BaSrGa$_6$Al$_2$ in P4mm, no. 99 by r²SCAN -> calculated band gap 0.00 eV
Mn2SCl2 in C2/m, neutral S vacancy, 30-atom cell by r²SCAN -> net μ$_{spin}$ per cell 0.000 μ_B, highest spin moment of any atom 4.466 μ_B